Calculated properties

formula	symmetry	system	functional	remark	result
cubic ZnO (110) slab model (rock salt, Fm-3m, 10 cation layers, no substrate)	-	double-sided adsorption, 3 H2O per side per (2×2) cell of 51 Å²	one-shot HSE06 on r2SCAN+rVV10 orbitals and geometries	not checked against measurements; sensitive to the arrangement of H	ionisation potential shift relative to the clean slab (measured from the bulk valence band maximum, averaged over the two faces) -1.10 eV
hydroxylated m-HfO2(-111) (2.3 terminal OH, 2.3 bridging OH and 2.3 H2O per nm²)	-	reaction O-H* + InMe3 → O-InMe2* + CH4 (first ligand exchange), surface supercell of 1.31 nm²	r2SCAN+rVV10	not checked against measurements	reaction energy from separated reactants to separated products -2.26 eV; E(adsorbed products) − E(separated reactants), before desorption -2.46 eV; energy cost of desorbing the gaseous product from the surface 0.20 eV
F-43m AlAs containing 3.4×10²⁰ cm⁻³ of C_Al defects (1.56% of Al sites)	-	periodic dopants in the neutral charge state, lattice vectors of the r2SCAN-relaxed undoped host, spin-orbit effects omitted	LAK on r2SCAN geometries	not checked against measurements; one dopant per cell can't show mixed charge states	number of free charge carriers in the host bands per impurity atom 0.00
(Ba, Ta)-codoped t-HfO2 (P42/nmc) with dopants on 3.12% and 6.25% of cation sites, respectively	-	fully relaxed, single Hf29Ta2BaO64 SQS	hybrid DFT (HSE06)	not checked against measurements; the tetragonal cell is distorted, and is tetragonal only on average	mean electronic dielectric constant 4.49
amorphous Al2O3 surface at a coverage of 7.2 OH per nm²	-	C atom (bonded to 3 H and C; one of 4 alike) of intact adsorbed SiH2(NEt2)2, adsorption density 0.45 nm⁻²	HSE06 ΔSCF on r2SCAN+rVV10 geometries	its lab check passed, but had no case like this; one small patch, and a learned potential made the glass; the surface is metastable, as it has a lower form	C 1s binding energy (referenced to the vacuum level of the adsorbate-free surface, calibrated to one measured line) 290.17 eV
pristine Ni(111)	-	ordered monolayer of the carboxylic acid C13H23F3O2 (R-COOH → RCOO* + ½ H2, R = 12,12,12-trifluorododecyl), 4.81 molecules/nm², 1 per cell	rev-vdW-DF2	this kind of calculation missed its lab check; such changes were mostly too negative	work function shift ΔΦ on coating 0.01 eV
monoclinic ZrO2	P21/c	Se on O's site, on the O site with 3 Zr neighbours at a mean 2.09 Å, net spin 0 μB at charge 0 and 1 μB at charge -1	DD-r2SCAN + one-dimensional multiphonon theory with HSE06 coupling	from an extrapolated curve; near or past the s-wave limit, so it only shows fast capture; such values missed their lab check badly, and real capture can be far faster	electron capture cross section by direct multiphonon emission at 300 K for the defect in charge state 0 1.1e-13 cm²
Ru(acac)3 on the Si-covered Ru(10-15) surface (Si coverage 5.9 nm⁻²)	-	1.69 nm² cell, acac: acetylacetonate	RPBE//rev-vdW-DF2	the same calculation in rev-vdW-DF2 missed its lab check on clean surfaces	adsorption energy, with more negative values meaning stronger binding 1.65 eV
reaction Ir(hfac)(CO)2* + H* → Ir(CO)2* + Hhfac* on Ir(211)	-	Hhfac: hexafluoroacetylacetone (enol), hfac: hexafluoroacetylacetonate	rev-vdW-DF2	this method puts whole depositions too far uphill	reaction energy with each species adsorbed separately -0.38 eV
InP	-	O_P–O_P, charge +1, spin 1/2, about Cs symmetry, nucleus: P with 4 In at 2.56 to 2.57 Å, 6.65 Å from the atom with the most spin, mean of 2 alike	PBEsol on HSE06 geometries	this charge is never the stable one; the isotropic part lacks core polarization; in a test radical the isotropic part was over 25% off the all-electron value	isotropic hfcc a(³¹P) 12.4 MHz; b(³¹P) (A∥ = a + 2b) 4.44 MHz
Al substituting for Si at the (131) twin boundary in C54 TiSi2	-	coverage of 1.37 solute atoms per nm², with c the longest axis and a the shortest	DFT (r2SCAN)	-	nearest-neighbour Al–Si spacing (minimum) 2.54 Å; nearest-neighbour Al–Ti spacing (minimum) 2.67 Å; Bader charge on the aluminum solute 1.16 e; solute-induced expansion normal to the boundary (relative to the clean boundary) 0.04 Å
amorphous indium-zinc oxide (1:2 In:Zn)	-	O atom (bonded to 2 In and 2 Zn at 1.93 to 2.23 Å) (the lower in coupling of 2 such), defect-free, melt-quenched sample 7	LAK on r2SCAN geometries	such values missed their lab check; a learned potential made the glass	¹⁷O quadrupole coupling C_Q (eQV_zz/h) -2.70 MHz
the gas-phase reaction Al(CH3)Br2 → AlBr + CH3Br	-	-	transition-state theory on ωB97M(2)//PBE0-D3(BJ) with Lindemann falloff	the same calculation in ωB97M-V missed its lab check on main-group rates; the program warned about an electronic state	log10 of the rate constant in s⁻¹ at 300 °C in 100 Pa of N2 -25.0
gaseous GaClI2	-	name: chlorodiiodogallium	binary-encounter-Bethe (BEB) theory on G0W0 levels//ωB97X-D3(BJ)	not checked against measurements	electron energy E_max at peak ionization cross section 60 eV
1st TS of Nb-O scission in Nb2O5 wet etching (etchant HCl, water solvent, cluster model NbO(OH)2-ONbO(OH)2)	-	3 further explicit waters, etchant at 1 mol/L, its parts already together, a path on which the metal first binds the new group; at this point: Nb-Cl forms	ωB97M-V/SMD//B3LYP-D4	-	Wiberg bond index (WBI) for the Nb-O bond to the departing group 0.68; bond order (Wiberg) of the nascent Nb–Cl bond 0.08
β-SiC	-	V_C defect, μ_tot(q = +2) = 0 μB, μ_tot(q = +1) = 1 μB	DD-r2SCAN	from an extrapolated curve; such barriers missed their lab check, and real ones can be far lower	classical electron-capture energy barrier from the crossing of the configuration-coordinate curves, initial charge +2 0.03 eV